gas-phase ligand exchange Ru(CH3)Cp(CO)2 + AlH3 → RuH(CH3)(CO)2 + AlH2Cp | r²SCAN-D4//ωB97X-D3(BJ) (remark: not checked against measurements) | TS enthalpy at 298 K relative to separated reactants (singlet pathway, step 1 of 2) 35.8 kJ/mol
third transition state in the aqueous cleavage of the Ti-O bond of Ti(OH)3-OTi(OH)3 (a cluster model of TiO2) by HF with H3O⁺, 3 further explicit waters, etchant at 1 mol/L, its parts already together, a path on which the metal first binds the new group; at this point: Ti-O breaks | B3LYP-D4/C-PCM | internuclear distance of the scissile Ti–O bond to the leaving group 3.271 Å | magnitude of the imaginary frequency ν‡ 52 cm^-1
gas-phase EI fragmentation pathway WOCl₂ + e⁻ → WCl₂ + O⁺ + 2e⁻ | CCSD(T)//ωB97X-D3(BJ) (remark: not checked against measurements; a large triples correction; a ground state's spin is unsure) | thermochemical threshold at 0 K 21.22 eV
wurtzite GaN doped with 8.33% La on the cation sites, biaxially strained (+2%) (0001) film, single Ga₄₄La₄N₄₈ SQS, coherent polarization reversal through the layered hexagonal phase | r²SCAN+rVV10 (remark: not checked against measurements) | activation barrier for ferroelectric switching 431.5 meV per formula unit | reaction energy of polarization switching, E_final − E_initial, without dopant rearrangement 1.3 meV per formula unit | Ps = ΔP/2 along the c axis 118.7 μC cm⁻²
dissociation step EtC5H5(ad) → EtC5H4(ad) + H(ad) on the Ru(0001) facet, EtCpH: 1-ethylcyclopentadiene | optB88-vdW//rev-vdW-DF2 (remark: the same calculation in rev-vdW-DF2 missed its lab check) | forward activation barrier from the adsorbed reactant 0.33 eV | saddle-point energy with respect to the gaseous reactant -1.98 eV
CNH₂* → NH₂* + C* on Al-terminated Al₃Ta(110) | harmonic transition-state theory on optB88-vdW//rev-vdW-DF2 (remark: the same calculation in rev-vdW-DF2 missed its lab check on barriers) | decadic logarithm of the forward rate coefficient in s⁻¹ at 200 °C 6.3 | decadic logarithm of the forward rate coefficient in s⁻¹ at 300 °C 7.5 | decadic logarithm of the forward rate coefficient in s⁻¹ at 400 °C 8.4
gaseous NF2Br, name: bromodifluoroamine | PBE0-D3(BJ)//ωB97X-D3(BJ) (remark: not checked against measurements) | AIE 10.63 eV | EA_vert 0.60 eV | adiabatic electron affinity (anion is a weakly bound complex of fragments) 2.53 eV
low-density a-InGaZnO₄ model with ρ = 4.75 g·cm⁻³, O atom (bonded to 1 In, 1 Ga and 2 Zn; 3.78 Å from the defect) at an O vacancy holding one H (charge +1; as H on metal; the missing O was bonded to 2 In, 1 Ga and 1 Zn; nearest metals Zn at 2.1 Å, Ga at 2.2 Å, In at 2.6 Å, In at 2.7 Å and Ga at 3.3 Å) | DFT-r2SCAN (remark: such values missed their lab check; a learned potential made the glass) | ¹⁷O quadrupole coupling constant (C_Q) -2.81 MHz | asymmetry parameter of the nuclear quadrupole interaction 0.26
gas-phase abstraction Ru(EtCp)(dmpd) + H → Ru(cyclo[C(CHCH3)CHCHCHCH])(dmpd) + H2, dmpd: 2,4-dimethylpentadienyl | ωB97X-D3(BJ) | molar reaction entropy ΔrS at T = 298 K and p = 1 bar 34.1 J/(mol K) | ΔZPE_rxn -12.0 kJ/mol
Hf(MeCp)2Me(OMe) adsorbed on amorphous Al2O3 with 7.2 OH per nm², non-dissociative adsorption, θ = 0.45 nm⁻² | r²SCAN+rVV10 (remark: one small patch, and a learned potential made the glass; the surface is metastable, as it has a lower form; a bond of the surface opens) | deformation energy of the substrate 1.55 eV | adsorbate preparation energy 1.20 eV | interaction energy between the deformed adsorbate and the deformed surface -4.27 eV | nonlocal vdW term of the adsorption energy -0.78 eV
W(110) + 8.0 F nm⁻² (terrace), etch step *WO2 + *F → WO2F(g) (the W is an adatom, and takes F from the terrace), cell area 1.13 nm² | r²SCAN+rVV10 (remark: not checked against measurements) | reaction energy to the adsorbed products, before desorption 0.00 eV | reaction energy to the adsorbed product in its lowest form found -0.29 eV
MgAl2O4 spinel (space group Fd-3m), C on O's site | DD-RSH-CAM (remark: the host's gap may be too wide) | (4+/3+) defect level above the top of the valence band 3.55 eV | (4+/3+) defect level below the bottom of the conduction band 5.69 eV | (+/0) defect level above the top of the valence band 4.50 eV | (+/0) defect level below the bottom of the conduction band 4.74 eV | (0/-) defect level above the top of the valence band 5.61 eV | (0/-) defect level below the bottom of the conduction band 3.62 eV